Simulation summary

Formula & System & Theory & Remark & ΔE of reaction with adsorbates at infinite separation [eV] \\
\hline
*CHCHCHCC + *O → *CCHCHCC + *OH on Ir(100) & - & rev-vdW-DF2 & not checked against measurements & 0.19 \\
CH3OH(a) → CH2OH(a) + H(a) on the Ru(0001) surface with a preadsorbed fluorine density of 11.8 atoms/nm² & supercell area of 1.02 nm² & rev-vdW-DF2 & not checked against measurements; the layer rearranges into a higher form than its reference, and a lower one may exist & 1.28 \\